Computed values

- InGaZnO₄ in the amorphous phase, In atom (bonded to 5 O; 3.87 Å from the defect) at interstitial H (charge +1; as a hydroxyl; nearest metals Zn at 2.3 Å, Zn at 2.4 Å, Zn at 2.5 Å, In at 2.5 Å and In at 2.7 Å): LAK on r2SCAN geometries (remark: such values missed their lab check, which had only other elements; a learned potential made the glass; the sign means little, as η is near 1) quadrupole coupling C_Q of ¹¹⁵In 264 MHz